Calculated properties

[r²SCAN+rVV10] WNbCl₆F₂ [Imm2]: magnetic moment = 0.00 μ_B/atom
[HSE06] LaCN₂F [Cmcm]: calculated electronic band gap = 3.95 eV
[r2SCAN] Mo₃TaTiS₁₀ [Cm], wavelength: 633, thickness: 10: b* (yellowness/blueness) = -4, chroma C* = 5, α_sol (flat surface) = 68 %, T_vis (daylight, 10 nm thick film) = 45 %, width of the photon-energy interval showing hyperbolic behaviour = 0.00 eV, reflectivity difference ΔR between polarisations at λ = 633 nm = 17 points
[r²SCAN+rVV10] BiTe₂O₅Cl [P4/mmm] (remark: without LO-TO splitting): highest phonon wavenumber at q = 0 (without LO–TO splitting) = 493 cm^-1
[r2SCAN] ScAuGe [F-43m]: calculated density = 8.62 g/cm³, energy above the convex hull of competing phases = 11 meV/atom, atomization energy per atom = 4.55 eV per atom
[r2SCAN] InS₂H [R3m]: clamped-ion permittivity ε∞ computed with the r2SCAN functional = 4.95
[r2SCAN] SnRu₃B [Pm3̄m]: volume = 13.8 Å3/atom
[r2SCAN] BiRh₃Ba₂ [R3̄m]: volume = 22.8 Å3/atom
[r2SCAN] CaSn2S3 [P-3m1]: E_form = -1.04 eV per atom
[r2SCAN] PdHf [Cmcm]: magnetic moment = 0.00 μ_B/atom
[r²SCAN+rVV10] AuCa₂N [Cmcm]: calculated density = 6.24 g/cm³, energy above the convex hull of competing phases = -36 meV/atom, atomization energy per atom = 4.19 eV per atom, total DOS at the Fermi energy = 0.08 per eV per atom
[r2SCAN] LiSb2 [P4/mmm]: magnetic moment = 0.00 μ_B/atom
[r²SCAN+rVV10] PtBaP [P6̄m2]: E_form = -1.18 eV per atom
[Boltzmann equation in PET-MAD (on a structure that the potential relaxed and DFT didn't)] marcasite iron disulphide, temperature: 300, grain: 50: phonon mean free path at which the normalized cumulative κL reaches 0.5 (BTE with an MLFF, T = 300 K) = 51.6 nm, average lattice thermal conductivity at 300 K for a grain size of 50 nm (BTE, machine-learning potential) = 23 W/(m·K)
[HSE06 with spin-orbit coupling] GaRu₃SiP [P2₁2₁2₁]: HSE06+SOC band gap = 0.58 eV, VB-edge spin splitting Δv from HSE06 = 72 meV, HSE06 spin splitting at the conduction band minimum = 52 meV, valley splitting at the valence band maximum (HSE06) = 72 meV, Eg^dir − Eg (HSE06+SOC) = 0.04 eV
[G₀W₀@r²SCAN] CsF3 [R-3m]: calculated difference between the direct and fundamental G0W0 band gaps without excitonic effects = 0.05 eV
[r2SCAN] NbRbB₂O₆ [Pmn2₁]: calculated density = 3.49 g/cm³, energy above the convex hull of competing phases = -8 meV/atom, atomization energy per atom = 6.36 eV per atom
[r²SCAN, of the electrons alone, at long wavelengths] BeCN₂ [I4̄m2]: n = 1.869, Δn = 0.649
[r2SCAN] Pd₂TmSi₂ [I4/mmm]: calculated density = 8.74 g/cm³, energy above the convex hull of competing phases = -71 meV/atom, total DOS at the Fermi energy = 0.43 per eV per atom
[G₀W₀@r²SCAN (with r²SCAN's spin-orbit coupling added)] BiGaCs₂H₂ [Imm2]: calculated direct QP gap (G₀W₀+SOC) = 2.04 eV, calculated ΔEg (direct minus fundamental, SOC-corrected G0W0) = 0.04 eV
[r²SCAN+rVV10] PdLi₂H₄ [Cmce]: magnetic moment = 0.00 μ_B/atom
[r2SCAN] Th(CN2)2 [P4/mmm]: calculated electronic band gap = 1.15 eV
[r²SCAN+rVV10] GeBrF₅ [C2/c]: E_form = -1.96 eV per atom
[r²SCAN+rVV10] CsMnBi [P4/nmm]: magnetic moment = 0.00 μ_B/atom